Computed values

C1 N2 O1 Sr2 [R$\bar{3}$m] (T/K = 300) was studied in r2SCAN meta-GGA, where its 50% thermal conductivity accumulation frequency at 100 nm grain size equals 82 1/cm and its 90% thermal conductivity accumulation frequency at 100 nm grain size equals 174 1/cm.

Within r2SCAN meta-GGA, Li2 O8 W2 Zn1 [P$\bar{1}$] (T/K = 600) is found to have a 50% thermal conductivity accumulation frequency at 100 nm grain size of 70 1/cm and a 90% thermal conductivity accumulation frequency at 100 nm grain size of 604 1/cm.

Within r2SCAN+U, Cr1 O6 Sb1 Zr1 [P4$_{2}$nm] (T/K = 300) is found to have a 50% thermal conductivity accumulation frequency at 100 nm grain size of 113 1/cm and a 90% thermal conductivity accumulation frequency at 100 nm grain size of 277 1/cm.

Within r2SCAN meta-GGA, Ba2 O6 Rh1 Zn1 [Fm$\bar{3}$m] (T/K = 600) is found to have a 50% thermal conductivity accumulation frequency at 100 nm grain size of 81 1/cm and a 90% thermal conductivity accumulation frequency at 100 nm grain size of 428 1/cm.

Ba1 S3 V1 [Cc] (T/K = 300) was studied in r2SCAN meta-GGA, where its 50% thermal conductivity accumulation frequency at 100 nm grain size equals 52 1/cm and its 90% thermal conductivity accumulation frequency at 100 nm grain size equals 275 1/cm.

Co1 Fe1 O5 P1 [Pnma] (T/K = 300) was studied in r2SCAN+U, where its 50% thermal conductivity accumulation frequency at 100 nm grain size equals 82 1/cm and its 90% thermal conductivity accumulation frequency at 100 nm grain size equals 275 1/cm.

BaLaAlO4 [P212121] (at 300 K) was studied in r2SCAN meta-GGA, where its 50% thermal conductivity accumulation frequency at 100 nm grain size equals 57 1/cm and its 90% thermal conductivity accumulation frequency at 100 nm grain size equals 250 1/cm.

Within r2SCAN meta-GGA, Ga1 O1 [Imm2] (T/K = 300) is found to have a 50% thermal conductivity accumulation frequency at 100 nm grain size of 103 1/cm and a 90% thermal conductivity accumulation frequency at 100 nm grain size of 199 1/cm.

α-Li$_{7}$VN$_{4}$ (T/K = 600) was studied in r2SCAN meta-GGA, where its 50% thermal conductivity accumulation frequency at 100 nm grain size equals 146 1/cm and its 90% thermal conductivity accumulation frequency at 100 nm grain size equals 471 1/cm.

Within r2SCAN meta-GGA, O2 Tc1 [P2$_{1}$/c] (T/K = 600) is found to have a 50% thermal conductivity accumulation frequency at 100 nm grain size of 129 1/cm and a 90% thermal conductivity accumulation frequency at 100 nm grain size of 277 1/cm.

Within r2SCAN meta-GGA, Ga2 Mg2 N4 Sr1 [Cm] (T/K = 600) is found to have a 50% thermal conductivity accumulation frequency at 100 nm grain size of 98 1/cm and a 90% thermal conductivity accumulation frequency at 100 nm grain size of 315 1/cm.

Within r2SCAN+U, tetragonal spinel FeCr$_{2}$O$_{4}$ (T/K = 300) is found to have a 50% thermal conductivity accumulation frequency at 100 nm grain size of 125 1/cm and a 90% thermal conductivity accumulation frequency at 100 nm grain size of 303 1/cm.

Ba1 Mn2 O6 Sr1 [P6$_{3}$/mmc] (T/K = 300) was studied in r2SCAN+U, where its 50% thermal conductivity accumulation frequency at 100 nm grain size equals 125 1/cm and its 90% thermal conductivity accumulation frequency at 100 nm grain size equals 368 1/cm.

Ag1 Al1 O4 Si1 [I$\bar{4}$] (T/K = 600) was studied in r2SCAN meta-GGA, where its 50% thermal conductivity accumulation frequency at 100 nm grain size equals 146 1/cm and its 90% thermal conductivity accumulation frequency at 100 nm grain size equals 495 1/cm.

Within r2SCAN meta-GGA, Na2 S2 Zn1 [Ibam] (T/K = 300) is found to have a 50% thermal conductivity accumulation frequency at 100 nm grain size of 53 1/cm and a 90% thermal conductivity accumulation frequency at 100 nm grain size of 185 1/cm.

Cu1 F3 [P6$_{3}$22] (T/K = 600) was studied in r2SCAN meta-GGA, where its 50% thermal conductivity accumulation frequency at 100 nm grain size equals 106 1/cm and its 90% thermal conductivity accumulation frequency at 100 nm grain size equals 235 1/cm.

Within r2SCAN meta-GGA, PKU-5 (Al4B6O15) (at 300 K) is found to have a 50% thermal conductivity accumulation frequency at 100 nm grain size of 114 1/cm and a 90% thermal conductivity accumulation frequency at 100 nm grain size of 273 1/cm.

Fe4 La3 O12 Y1 [Pm] (T/K = 300) was studied in r2SCAN+U, where its 50% thermal conductivity accumulation frequency at 100 nm grain size equals 69 1/cm and its 90% thermal conductivity accumulation frequency at 100 nm grain size equals 269 1/cm.

Within r2SCAN meta-GGA, Al5 Cu1 Se8 [F$\bar{4}$3m] (T/K = 300) is found to have a 50% thermal conductivity accumulation frequency at 100 nm grain size of 59 1/cm and a 90% thermal conductivity accumulation frequency at 100 nm grain size of 151 1/cm.

Sb2Te3 [P-3m1] (at 300 K) was studied in r2SCAN+rVV10, where its 50% thermal conductivity accumulation frequency at 100 nm grain size equals 38 1/cm and its 90% thermal conductivity accumulation frequency at 100 nm grain size equals 114 1/cm.

Within r2SCAN+rVV10, Se1 Te1 Zn2 [R3m] (T/K = 600) is found to have a 50% thermal conductivity accumulation frequency at 100 nm grain size of 51 1/cm and a 90% thermal conductivity accumulation frequency at 100 nm grain size of 97 1/cm.

Within r2SCAN+U, Mn1 O2 [I4/m] (T/K = 300) is found to have a 50% thermal conductivity accumulation frequency at 100 nm grain size of 167 1/cm and a 90% thermal conductivity accumulation frequency at 100 nm grain size of 333 1/cm.

Within r2SCAN meta-GGA, Li2GeO3 [Cmc21] (at 600 K) is found to have a 50% thermal conductivity accumulation frequency at 100 nm grain size of 97 1/cm and a 90% thermal conductivity accumulation frequency at 100 nm grain size of 307 1/cm.

Within r2SCAN+U, SrV3O7 [Pnma] (at 300 K) is found to have a 50% thermal conductivity accumulation frequency at 100 nm grain size of 86 1/cm and a 90% thermal conductivity accumulation frequency at 100 nm grain size of 508 1/cm.

pyrite-type RuS2 [Pa-3] (at 600 K) was studied in r2SCAN meta-GGA, where its 50% thermal conductivity accumulation frequency at 100 nm grain size equals 126 1/cm and its 90% thermal conductivity accumulation frequency at 100 nm grain size equals 300 1/cm.

Within r2SCAN meta-GGA, Co5 Mn1 Se8 [F$\bar{4}$3m] (T/K = 600) is found to have a 50% thermal conductivity accumulation frequency at 100 nm grain size of 65 1/cm and a 90% thermal conductivity accumulation frequency at 100 nm grain size of 147 1/cm.

Within r2SCAN+rVV10, As2 Ba1 Ca1 Zn1 [Cmc2$_{1}$] (T/K = 300) is found to have a 50% thermal conductivity accumulation frequency at 100 nm grain size of 54 1/cm and a 90% thermal conductivity accumulation frequency at 100 nm grain size of 141 1/cm.

Within r2SCAN meta-GGA, Cr1 Cu1 Ge1 S4 [Imma] (T/K = 600) is found to have a 50% thermal conductivity accumulation frequency at 100 nm grain size of 64 1/cm and a 90% thermal conductivity accumulation frequency at 100 nm grain size of 163 1/cm.

Within r2SCAN meta-GGA, Bi2 Fe1 Hf2 Ni1 [I$\bar{4}$2d] (T/K = 600) is found to have a 50% thermal conductivity accumulation frequency at 100 nm grain size of 81 1/cm and a 90% thermal conductivity accumulation frequency at 100 nm grain size of 129 1/cm.

Within r2SCAN meta-GGA, TlSrF5 [C2/c] (at 300 K) is found to have a 50% thermal conductivity accumulation frequency at 100 nm grain size of 59 1/cm and a 90% thermal conductivity accumulation frequency at 100 nm grain size of 266 1/cm.

O12 Y4 Zr3 [P1] (T/K = 300) was studied in r2SCAN meta-GGA, where its 50% thermal conductivity accumulation frequency at 100 nm grain size equals 71 1/cm and its 90% thermal conductivity accumulation frequency at 100 nm grain size equals 222 1/cm.

LiSr2SiO4F [P21/m] (at 300 K) was studied in r2SCAN meta-GGA, where its 50% thermal conductivity accumulation frequency at 100 nm grain size equals 102 1/cm and its 90% thermal conductivity accumulation frequency at 100 nm grain size equals 366 1/cm.